Task: estimate the scalar-relativistic ωB97M-V result for an isolated system of one neutral hydrogen atom and one neutral tin atom (lowest-energy state found, zero impact parameter, as a function of c.m. collision energy) (remark: not checked against measurements).
Answer: internuclear separation at closest approach for E = 1000 eV 0.2016 Å and internuclear separation at closest approach for E = 3000 eV 0.1079 Å

Q: What does scalar-relativistic MP2 give for an isolated system of one neutral lithium atom and one neutral indium atom (lowest-energy state found, zero impact parameter, as a function of c.m. collision energy) (remark: not checked against measurements)?
A: The internuclear separation at closest approach for E = 1 eV is 1.919 Å, the internuclear separation at closest approach for E = 3 eV is 1.655 Å, the internuclear separation at closest approach for E = 10 eV is 1.315 Å, the internuclear separation at closest approach for E = 30 eV is 1.023 Å, the internuclear separation at closest approach for E = 100 eV is 0.749 Å and the internuclear separation at closest approach for E = 300 eV is 0.519 Å.

Q: What does scalar-relativistic CCSD(T) give for an isolated system of one neutral rubidium atom and one neutral cesium atom (lowest-energy state found, zero impact parameter, as a function of c.m. collision energy) (remark: not checked against measurements)?
A: The internuclear separation at closest approach for E = 1 eV is 2.818 Å, the internuclear separation at closest approach for E = 3 eV is 2.462 Å, the internuclear separation at closest approach for E = 10 eV is 2.059 Å, the internuclear separation at closest approach for E = 30 eV is 1.691 Å, the internuclear separation at closest approach for E = 100 eV is 1.300 Å and the internuclear separation at closest approach for E = 300 eV is 0.977 Å.

Q: What does scalar-relativistic Hartree-Fock give for an isolated system of one neutral potassium atom and one neutral iodine atom (lowest-energy state found, zero impact parameter, as a function of c.m. collision energy) (remark: not checked against measurements)?
A: The internuclear separation at closest approach for E = 1 eV is 2.264 Å, the internuclear separation at closest approach for E = 3 eV is 2.137 Å, the internuclear separation at closest approach for E = 10 eV is 1.881 Å, the internuclear separation at closest approach for E = 30 eV is 1.544 Å, the internuclear separation at closest approach for E = 100 eV is 1.184 Å and the internuclear separation at closest approach for E = 300 eV is 0.875 Å.